First-principles data

Q: What does r2SCAN-D4//ωB97X-D3(BJ) give for the gas-phase dissociation Ru(EtCp)(CO)2 → Ru(EtCp)(CO) + CO (remark: not checked against measurements)?
A: The bond dissociation energy at 0 K is 2.58 eV.

Task: estimate the CCSD(T)//ωB97X-D3(BJ) result for the gas-phase dissociation SiF2(NCO) → SiF2 + NCO (remark: not checked against measurements).
Answer: bond dissociation energy at 0 K 2.96 eV

Task: estimate the r2SCAN-D4//ωB97X-D3(BJ) result for the removal of AsH3 from gaseous NbCl5(AsH3) to leave NbCl5 (remark: not checked against measurements).
Answer: bond dissociation energy at 0 K 0.35 eV

Task: estimate the ωB97M-V//ωB97X-D3(BJ) result for the gas-phase dissociation Fe(dmbd)(CO)2 → Fe(dmbd)(CO) + CO (dmbd: 2,3-dimethylbutadiene) (remark: not checked against measurements; a ground state's spin is unsure; spin-contaminated).
Answer: bond dissociation energy at 0 K 1.15 eV

Q: What does PBE0-D3(BJ)//ωB97X-D3(BJ) give for the removal of NSi2H6 from gaseous SiCl3(NSi2H6) to leave SiCl3 (remark: not checked against measurements)?
A: The bond dissociation energy at 0 K is 4.75 eV.

Q: What does PBE0-D3(BJ)//ωB97X-D3(BJ) give for gas-phase SiBr2 fragmenting into SiBr and atomic bromine (remark: not checked against measurements)?
A: The bond dissociation energy at 0 K is 3.69 eV.

Task: estimate the r2SCAN-D4//ωB97X-D3(BJ) result for the gas-phase dissociation TaO(OMe)2 → TaO(OMe) + OCH3 (remark: not checked against measurements).
Answer: bond dissociation energy at 0 K 4.98 eV

Q: What does CCSD(T)//ωB97X-D3(BJ) give for the gas-phase dissociation IrMeF2 → IrF2 + CH3 (remark: not checked against measurements)?
A: The bond dissociation energy at 0 K is 2.54 eV.

Q: What does ωB97M-V//ωB97X-D3(BJ) give for the gas-phase dissociation Ru(allyl)Cl(CO)2 → Ru(allyl)(CO)2 + Cl (remark: not checked against measurements)?
A: The bond dissociation energy at 0 K is 3.08 eV.

Task: estimate the PBE0-D3(BJ)//ωB97X-D3(BJ) result for gas-phase RuBr(CO)3 fragmenting into Ru(CO)3 and atomic bromine (remark: not checked against measurements).
Answer: bond dissociation energy at 0 K 3.06 eV

Q: What does B2GP-PLYP-D3(BJ)//ωB97X-D3(BJ) give for the gas-phase dissociation AlMe(iBu) → Al(iBu) + CH3 (remark: not checked against measurements)?
A: The bond dissociation energy at 0 K is 1.92 eV.

Q: What does CCSD(T)//ωB97X-D3(BJ) give for gas-phase C2F5I fragmenting into C2F5 and atomic iodine (parent molecule: pentafluoroiodoethane) (remark: not checked against measurements)?
A: The bond dissociation energy at 0 K is 2.21 eV.

Task: estimate the r2SCAN-D4//ωB97X-D3(BJ) result for the removal of NH2 from gaseous HfF(NH2) to leave HfF (remark: not checked against measurements; the spin-orbit correction may lower a closed shell slightly too much).
Answer: bond dissociation energy at 0 K 4.38 eV

Task: estimate the r2SCAN-D4//ωB97X-D3(BJ) result for the gas-phase dissociation ZrCl3(OiPr) → ZrCl2(OiPr) + Cl (remark: not checked against measurements).
Answer: bond dissociation energy at 0 K 5.04 eV

Q: What does r2SCAN-D4//ωB97X-D3(BJ) give for the gas-phase dissociation MoCpCl(CO) → MoCpCl + CO (remark: not checked against measurements)?
A: The bond dissociation energy at 0 K is 1.75 eV.

Q: What does CCSD(T)//ωB97X-D3(BJ) give for the dissociation of gaseous Li(OH) into Li and OH (remark: not checked against measurements)?
A: The bond dissociation energy at 0 K is 4.43 eV.

Task: estimate the PBE0-D3(BJ)//ωB97X-D3(BJ) result for the gas-phase dissociation HfF2(NMe2)2 → HfF(NMe2)2 + F (remark: not checked against measurements).
Answer: bond dissociation energy at 0 K 6.78 eV

Q: What does B2GP-PLYP-D3(BJ)//ωB97X-D3(BJ) give for the gas-phase dissociation HfCp(OH)2 → HfCp(OH) + OH (remark: not checked against measurements)?
A: The bond dissociation energy at 0 K is 5.58 eV.

Task: estimate the ωB97M-V//ωB97X-D3(BJ) result for the gas-phase dissociation BMe2(SMe) → BMe(SMe) + CH3 (remark: not checked against measurements).
Answer: bond dissociation energy at 0 K 4.40 eV

Task: estimate the PBE0-D3(BJ)//ωB97X-D3(BJ) result for the gas-phase dissociation AsH2(OMe) → AsH(OMe) + H (remark: not checked against measurements).
Answer: bond dissociation energy at 0 K 2.86 eV

Q: What does B2GP-PLYP-D3(BJ)//ωB97X-D3(BJ) give for the gas-phase dissociation Zr(MeCp)Me(OMe) → ZrMe(OMe) + MeCp (remark: not checked against measurements; a ground state's spin is unsure)?
A: The bond dissociation energy at 0 K is 4.83 eV.

Task: estimate the r2SCAN-D4//ωB97X-D3(BJ) result for the gas-phase dissociation MeCp → C5H4 (SMILES [C]1C=CC=C1) + CH3 (parent molecule: methylcyclopentadienyl radical) (remark: not checked against measurements).
Answer: bond dissociation energy at 0 K 4.21 eV

Task: estimate the r2SCAN-D4//ωB97X-D3(BJ) result for the gas-phase dissociation nBu → C2H5 + C2H4 (parent molecule: butyl radical) (remark: not checked against measurements).
Answer: bond dissociation energy at 0 K 0.98 eV

Task: estimate the ωB97M-V//ωB97X-D3(BJ) result for the gas-phase dissociation Pt(cod) → Pt + cod (cod: 1,5-cyclooctadiene) (remark: not checked against measurements; a ground state's spin is unsure).
Answer: bond dissociation energy at 0 K 2.23 eV